Simulation summary

Task: estimate the HSE06 (relaxed in HSE06) result for H_i in amorphous In₂O₃ (remark: a learned potential made the glass; not checked against measurements; some of its traps are shallow in r2SCAN, and may ionise in a larger cell).
Answer: SD over sites of E(OH beside 2 trapped e⁻) − E(hydride) at q = -1 0.48 eV

Task: estimate the hybrid DFT (HSE06) result for interstitial H in amorphous InGaZnO4 (cooled at 270 K/ps) (remark: a learned potential made the glass; not checked against measurements; some of its traps are shallow in r2SCAN, and may ionise in a larger cell).
Answer: SD over sites of E(OH beside 2 trapped e⁻) − E(hydride) at q = -1 0.41 eV